First-principles data

## Ru (P63/mmc), B-O pair (interstitial B and interstitial O), 96-site supercell, 1.55 Å apart, sharing 3 host neighbours, B beside 6 Ru, O beside 4 Ru
PBEsol on rescaled r2SCAN geometries results
remark: not checked against measurements; may not be converged with the cell's size
binding energy (positive if they attract): -1.154 eV

## Cu (copper) (Fm-3m), pair of substitutional cobalt atoms on the Cu sublattice, supercell of 108 sites, pair 2.52 Å apart on sites 2.53 Å apart with 4 host neighbours in common, moments aligned parallel
PBEsol on rescaled r2SCAN geometries results
remark: the same calculation in r2SCAN missed its lab check on indium's pairs in Cu and Ag
binding energy (positive if they attract): 0.179 eV

## Mo (molybdenum) (Im-3m), pair of substitutional Ru and Cl atoms on the Mo sublattice, 108-site cell, d_pair = 3.25 Å, site-to-site distance 3.15 Å, 2 host neighbors in common
PBEsol on rescaled r2SCAN geometries results
remark: the same calculation in r2SCAN missed its lab check on indium's pairs in Cu and Ag
binding energy (positive if they attract): 0.298 eV

## NiSi (nickel monosilicide) (Pnma), aluminum–nitrogen pair, where aluminum replaces silicon and nitrogen is displaced from the center of a vacant nickel site,, MnP-type structure, 96-site supercell, pair separation 1.89 Å, ideal site separation 2.31 Å, 1 shared host neighbour(s), N coordinated by 2 Si and 1 Ni
r2SCAN results
remark: not checked against measurements; may include binding to the vacancy beside N; the interaction reaches far, so further shells and periodic images may matter
binding energy (positive if they attract): 0.335 eV

## RuAl (Pm-3m), Ti-O pair (Ti on Al's site and interstitial O), CsCl type structure, 108-site supercell, 3.43 Å apart, sharing no host neighbours, O beside 2 Al and 2 Ru
RPBE on rescaled r2SCAN geometries results
remark: not checked against measurements
binding energy (positive if they attract): -0.059 eV